DFT results

DFT (PBEsol) gives Ag self-diffusion along the Σ11 (113)[1-10] symmetric tilt grain boundary in fcc Ag (remark: the same calculation in r2SCAN missed its lab check) an energy barrier for silver-vacancy migration parallel to [1$\bar{1}$0] of 0.23 eV, an energy barrier for silver-vacancy migration parallel to [33$\bar{2}$] of 0.66 eV and an E$_{m}$ of the Ag self-interstitial along [1$\bar{1}$0] of 0.38 eV.